First-principles data

crystal	space group	system	theory	computed band gap [eV]
tungsten dinitride	Fd-3m	+1.5% uniaxial strain along [001]	HSE06@PBE	1.54